Li<sub>2</sub>YCl<sub>5</sub> (Cmcm) | r2SCAN+rVV10 | mean electron mass 2.00 electron masses
Pd<sub>3</sub>ZnAl<sub>2</sub> (P4/mmm) | r2SCAN | quadrupole coupling size (Al) 0.176 MHz | highest NQR line (Al) 0.053 MHz
BaSnS<sub>2</sub> (Pmc2<sub>1</sub>) | r2SCAN+rVV10 | nearest neighbours (Sn–S) 2.47 Å | nearest neighbours (Ba–S) 3.14 Å
Sr<sub>2</sub>Ir<sub>3</sub>O<sub>9</sub> (I23) | r2SCAN | field gradient Vzz (Sr) 11.6 ×10²¹ V/m² | field gradient's asymmetry (Sr) 0.00 | quadrupole coupling size (Sr) 85.3 MHz | highest NQR line (Sr) 14.2 MHz